Computed values

Within r²SCAN+rVV10, C10H11ClCuN4O (space group P-1, #2) is found to have an effective mass of electrons in the [01−1] direction of 14 m0.